{"formula": "ZrNbW4", "sg": "F-43m", "xc": "PET-OMAD-S (machine-learned potential)", "modulus of rigidity (Hill average) [GPa]": 83.27, "aggregate Young's modulus Y (VRH) [GPa]": 222.7, "C11 [GPa]": 322.6, "C12 [GPa]": 179.8, "C44 [GPa]": 92.27, "Hill-averaged Poisson ratio": 0.337}
{"formula": "Al4SeS3", "sg": "Cm", "xc": "MACE-MPA-0+D3(BJ) (machine-learned potential)", "bulk modulus [GPa]": 42}
{"formula": "Al2InGaTe2SeS", "sg": "Cm", "xc": "optB86b-vdW", "CBM effective mass [m₀]": 0.29}
{"formula": "manganese ditelluride", "sg": "P-3m1", "xc": "rVV10", "DOS near E_F (about ±0.2 eV) [states/eV per atom]": 0.569, "average Fermi velocity [10⁵ m/s]": 4.318, "near-E_F spin polarization [%]": 24.94, "modulus of rigidity (Hill average) [GPa]": 14.70, "aggregate Young's modulus Y (VRH) [GPa]": 38.82, "C11 [GPa]": 68.98}
{"formula": "IrRh2Al3", "sg": "P4/mmm", "xc": "PET-OMAD-S (machine-learned potential)", "remark": "without LO-TO splitting", "highest phonon wavenumber at q = 0 (without LO–TO splitting) [1/cm]": 391}
{"formula": "Sn2GeSe3", "sg": "P3m1", "xc": "DFT (LDA)", "volume per atom [Å³ per atom]": 24.2}
{"formula": "Ga7As4Sb3", "sg": "R3m", "case": "under 2 GPa", "xc": "MACE-MPA-0 (machine-learned potential)", "lowest ω_opt(Γ) (< 0 if imaginary) [1/cm]": 26.75}
{"formula": "ilmenite-type zinc metasilicate", "case": "under 5 GPa", "xc": "DFT-r2SCAN", "remark": "without LO-TO splitting", "highest phonon wavenumber at q = 0 (without LO–TO splitting) [1/cm]": 812}
{"formula": "YSc2AlN4", "sg": "R-3m", "case": "under 3 GPa", "xc": "DFT-HSE06", "lowest ω_opt(Γ) (< 0 if imaginary) [1/cm]": 142.0}
{"formula": "Ba2HgTe2F2", "sg": "P-4m2", "xc": "DFT-r2SCAN", "direction-averaged hole mass m_h (harmonic mean) [m₀]": 0.607}
{"formula": "zirconium disilicide", "sg": "P2_1/m", "xc": "vdW-DF-cx", "DOS near E_F (about ±0.4 eV) [states/eV per atom]": 0.291}
{"formula": "MgScCu4", "sg": "F-43m", "xc": "PET-OMat-S (machine-learned potential)", "bulk modulus [GPa]": 97}
{"formula": "MoPAs", "sg": "Cmc2_1", "xc": "DFT (LDA)", "heat of formation [eV per atom]": -0.50}
{"formula": "ZrZnAl2", "sg": "P4/mmm", "xc": "DFT (LDA)", "heat of formation [eV per atom]": -0.51}
{"formula": "Ba2RuZnN", "sg": "P4/mmm", "xc": "DFT-HSE06", "DOS near E_F (about ±0.2 eV) [states/eV per atom]": 0.476, "modulus of rigidity (Hill average) [GPa]": 29.25, "aggregate Young's modulus Y (VRH) [GPa]": 75.40, "C11 [GPa]": 97.53, "C12 [GPa]": 13.15, "C13 [GPa]": 25.72}
{"formula": "Mg3CdO4", "sg": "Pmmm", "case": "+1.5% uniaxial strain along [100], other dimensions held", "xc": "DFT-PBEsol", "remark": "without LO-TO splitting", "highest phonon wavenumber at q = 0 (without LO–TO splitting) [1/cm]": 551}